Calculated properties

Compound & Space group & System & Theory & Remark & Result \\
\hline
thermal atomic layer deposition of rhodium on Rh(111) with (EtCp)Rh(CHD) followed by HI and then H2 & - & doses: 10 Pa for 2 s then 100 Pa for 10 s then 100 Pa for 10 s, with 5 s purges, chd: 1,3-cyclohexadiene & a mean-field microkinetic model on r²SCAN+rVV10//rev-vdW-DF2 (worse than guessing on published processes) & this model missed its lab check; the model has no sink for the precursor's carbon, so any that stays limits growth; the slab's lower magnetic state isn't used; self-limited growth & net growth per cycle (GPC) of Rh at 300 °C 2.7 atoms/nm²; net growth per cycle (GPC) of Rh at 400 °C 2.1 atoms/nm² \\
amorphous GaZnO_x (Ga/Zn = 1/2) & - & O atom (of those within 4 Å) whose 1s level changes most at an O vacancy (charge 0) & LAK ΔSCF on r²SCAN geometries & not checked against measurements; a learned potential made the glass; some sites include a lasting rearrangement of the glass & avg. ΔBE(O 1s) (7 sites, vs. mean O BE of the defect-free film) -0.03 eV; O 1s BE shift vs. the defect-free film's O mean (lowest of 7 sites) -0.96 eV; O 1s binding energy minus its mean over O atoms in the defect-free film, highest of 7 sites 1.10 eV; 1σ of the O 1s CLS (N = 7 sites) 0.72 eV \\
RbGa7 & R-3m & at the r2SCAN equilibrium geometry & LAK + Boltzmann transport with a constant mean free path & the same calculation in r2SCAN missed its lab check; so anisotropic that a polycrystal's value can lie far from the mean & effective carrier density derived from the magnitude of the averaged Hall coefficient at 295 K 0.108 ×10²² cm⁻³; Hall mobility per nm of mean free path at 295 K 10.5 cm²/(V s) \\
gas-phase dissociation SiF3(StBu) → SiF3 + StBu & - & - & B2GP-PLYP-D3(BJ)//ωB97X-D3(BJ) & not checked against measurements & bond dissociation energy at 0 K 4.01 eV \\
tricarbonyl(2,3-dimethylbutadiene)ruthenium adsorbed on bare β-Mo2N(001) & - & 0.69 intact molecules per nm² & r²SCAN+rVV10 & this method missed its lab check; partly dissociated, with a bond stretched by over 18%; the surface is metastable, as it has a lower form & adsorption energy, defined as E(adsorbate/surface) − E(surface) − E(free adsorbate) -3.98 eV \\
bare Ru(0001) surface & - & reaction [C3H7O]* + HfCl4 → Cl* + [C3H7O]HfCl3 at a full inhibitor layer of isopropanol (bound by iPrOH → C3H7O* + ½ H2; 3.8 per nm²), cell footprint 1.57 nm² & optB88-vdW//r²SCAN+rVV10 & not checked against measurements; the separated products may be too high & reaction energy from the separated reactants to the separated products -0.29 eV \\
anatase TiO2 supercell of 8 formula units with 1 Sc substituting for Ti and 1 Cl for O & - & stress-free Cm phase, most stable arrangement tested, ideal anatase frame with a ≤ b & LDA & the same calculation in r2SCAN+rVV10 missed its lab check; functionals give different space groups; the cell is polar, so this may be a frozen ferroelectric's response & a-axis soft-mode frequency 153 cm-1; frequency of the b-polarised soft phonon 44 cm-1; soft-mode frequency along the c axis 354 cm-1; relative contribution of the soft mode to the lattice dielectric constant along a 0.22; ratio of the soft-mode dielectric strength to the ionic permittivity along b 0.59; soft-mode fraction of the ionic dielectric constant along c 0.41 \\
amorphous GaZnO_x (Ga/Zn = 2/1) & - & O atom (bonded to 2 Ga and 2 Zn at 1.84 to 2.15 Å), sample 2, generated by quenching, no defect introduced & HSE06 on r²SCAN geometries & such values missed their lab check; a learned potential made the glass & nuclear quadrupole coupling constant C_Q of ¹⁷O 3.00 MHz \\